HSE06 hybrid DFT predicts that an O vacancy near the interface of amorphous HfO2 on amorphous In2O3 (1.0 Å into the amorphous HfO2 from interface 1, at a site bonded to 3 Hf + 1 In) (remark: one site in one model; one charge is only metastable; not converged with the cell's size; a lower structure may be missing; this method missed its lab check; includes rebonding) has a mass-weighted distortion ΔQ (+2/0) of 20.6 amu^½ Å.